Simulation summary

compound & space group & method & cell volume per atom [A^3/atom] \\
\hline
YScSn2 & Amm2 & MS-B86bl & 25.8 \\
Rb2Na2TiSe4 & C222 & PET-MAD-S 1.6 (machine-learned potential) & 33.9 \\